DD-r2SCAN predicts that interstitial F next to interstitial H in monoclinic HfO2 (space group P21/c) (net spin 1 μB at charge -1 and 0 μB at charge -2, in a metastable form at charge -1) (remark: one charge is never the lowest (negative U); the pair isn't bound at some charges; the host also self-traps holes; such barriers missed their lab check, and real ones can be far lower) has a hole capture barrier Eb (classical, CCD, initial charge state q = -2) of 0.67 eV and a Marcus barrier for hole capture in charge state -2 of 0.22 eV.

DFT-r2SCAN predicts that N on Si's site in beta-Si3N4 (space group P63/m) (net spin 1 μB at charge +2 and 0 μB at charge +1) (remark: a lower electronic state was found; one vibration describes it poorly; one charge would lose its carrier to a band; such barriers missed their lab check, and real ones can be far lower) has a hole capture barrier Eb (classical, CCD, initial charge state q = +1) of 0.43 eV.

DD-r2SCAN gives a Ga-on-N antisite defect in wurtzite gallium nitride (net spin 1 μB at charge +3 and 2 μB at charge +2, in a metastable form at charge +2) (remark: one charge is never the lowest (negative U); one vibration describes it poorly; from an extrapolated curve; such barriers missed their lab check, and real ones can be far lower) a classical barrier to electron trapping by the defect in charge state +3, from configuration-coordinate curves of 0.54 eV.

HISS gives interstitial Si in 4H-SiC (space group P63mc) (net spin 0 μB at charge +4 and 1 μB at charge +3, in a metastable form at charge +3) (remark: one charge is never the lowest (negative U); an unsure charge correction; from an extrapolated curve; such barriers missed their lab check, and real ones can be far lower) a classical barrier to electron trapping by the defect in charge state +4, from configuration-coordinate curves of 1.80 eV.

DFT-r2SCAN gives Ni on Ge's site in diamond-cubic Ge (space group Fd-3m) (net spin 2 μB at charge 0 and 1 μB at charge -1) (remark: the spin is unsure; the carrier changes its orbital on the way; from an extrapolated curve; such barriers missed their lab check, and real ones can be far lower) a hole capture barrier Eb (classical, CCD, initial charge state q = -1) of 0.10 eV.

DFT-r2SCAN gives interstitial Au in diamond cubic Si (space group Fd-3m) (net spin 1 μB at charge 0 and 0 μB at charge -1, in a metastable form at charge -1) (remark: one charge is never the lowest (negative U); one charge would lose its carrier to a band; such barriers missed their lab check, and real ones can be far lower) a classical barrier to electron trapping by the defect in charge state 0, from configuration-coordinate curves of 0.01 eV and a non-radiative electron-capture barrier by Marcus theory, starting from charge state 0 of 0.01 eV.

HISS gives a vacancy of In in InGaZnO4 (space group P2/m) (with its cations ordered, on the In site with 6 O neighbours at a mean 2.19 Å, net spin 2 μB at charge -1 and 1 μB at charge -2) (remark: one charge is never the lowest (negative U); from an extrapolated curve; such barriers missed their lab check, and real ones can be far lower) a hole capture barrier Eb (classical, CCD, initial charge state q = -2) of 0.09 eV.

DFT-r2SCAN predicts that an interstitial H atom next to Mg at the Si position in α-quartz silica (space group #154) (net spin 1 μB at charge -2 and 0 μB at charge -3) (remark: one charge is never the lowest (negative U); the pair isn't bound at some charges; an unsure charge correction; one vibration describes it poorly; such barriers missed their lab check, and real ones can be far lower) has a classical barrier to electron trapping by the defect in charge state -2, from configuration-coordinate curves of 0.97 eV, a non-radiative electron-capture barrier by Marcus theory, starting from charge state -2 of 0.23 eV and a Marcus barrier for hole capture in charge state -3 of 0.60 eV.

DFT-HSE06 predicts that Cd on Si's site in zinc-blende SiGe (space group F-43m) (an ordered alloy, net spin 1 μB at charge -1 and 0 μB at charge -2) (remark: from an extrapolated curve; such barriers missed their lab check, and real ones can be far lower) has a classical barrier to electron trapping by the defect in charge state -1, from configuration-coordinate curves of 0.23 eV and a hole capture barrier Eb (classical, CCD, initial charge state q = -2) of 1.59 eV.

DFT-HSE06 predicts that Te on O's site in beta-Ga2O3 (space group C2/m) (on the O site with 4 Ga neighbours at a mean 2.01 Å, net spin 0 μB at charge +6 and 1 μB at charge +5, in a metastable form at charge +5) (remark: it has rearranged away from the named sites; the same atoms are lower as another defect; one charge is never the lowest (negative U); an unsure charge correction; one vibration describes it poorly; the host also self-traps holes; such barriers missed their lab check, and real ones can be far lower) has a hole capture barrier Eb (classical, CCD, initial charge state q = +5) of 0.00 eV.

HISS gives Pt on Hf's site in HfZrO4 (space group Pc) (net spin 1 μB at charge -5 and 0 μB at charge -6) (remark: it has rearranged away from the named sites; one charge is never the lowest (negative U); an unsure charge correction; such barriers missed their lab check, and real ones can be far lower) a classical barrier to electron trapping by the defect in charge state -5, from configuration-coordinate curves of 0.03 eV and a non-radiative electron-capture barrier by Marcus theory, starting from charge state -5 of 0.04 eV.

DFT-r2SCAN predicts that Mn at the La position in A-lanthanum oxide (net spin 2 μB at charge +2 and 3 μB at charge +1) (remark: one charge is never the lowest (negative U); from an extrapolated curve; such barriers missed their lab check, and real ones can be far lower) has a classical barrier to electron trapping by the defect in charge state +2, from configuration-coordinate curves of 0.50 eV.

DD-r2SCAN predicts that a N vacancy defect in Si₂N₂O (disilicon dinitride oxide) (space group #36) (net spin 1 μB at charge 0 and 0 μB at charge -1) (remark: the same atoms are lower as another defect; such barriers missed their lab check, and real ones can be far lower) has a classical barrier to electron trapping by the defect in charge state 0, from configuration-coordinate curves of 1.06 eV, a non-radiative electron-capture barrier by Marcus theory, starting from charge state 0 of 0.77 eV and a Marcus barrier for hole capture in charge state -1 of 1.94 eV.

DFT-HSE06 gives a Zr vacancy defect in monoclinic zirconia (net spin 0 μB at charge -2 and 1 μB at charge -3, in a metastable form at charge -2) (remark: one charge is never the lowest (negative U); one vibration describes it poorly; from an extrapolated curve; such barriers missed their lab check, and real ones can be far lower) a classical barrier to electron trapping by the defect in charge state -2, from configuration-coordinate curves of 0.06 eV and a non-radiative electron-capture barrier by Marcus theory, starting from charge state -2 of 0.00 eV.

HISS gives Al at the In position in bixbyite indium oxide (space group #206) (on the In site with 6 O neighbours at a mean 2.18 Å, net spin 1 μB at charge +1 and 0 μB at charge 0, in a metastable form at charge +1) (remark: the host also self-traps holes; from an extrapolated curve; such barriers missed their lab check, and real ones can be far lower) a hole capture barrier Eb (classical, CCD, initial charge state q = 0) of 0.04 eV and a Marcus barrier for hole capture in charge state 0 of 0.05 eV.

DFT-HSE06 predicts that Ru at the Al position in α-alumina (space group #167) (net spin 1 μB at charge 0 and 0 μB at charge -1) (remark: such barriers missed their lab check, and real ones can be far lower) has a classical barrier to electron trapping by the defect in charge state 0, from configuration-coordinate curves of 1.83 eV, a non-radiative electron-capture barrier by Marcus theory, starting from charge state 0 of 1.66 eV and a Marcus barrier for hole capture in charge state -1 of 2.48 eV.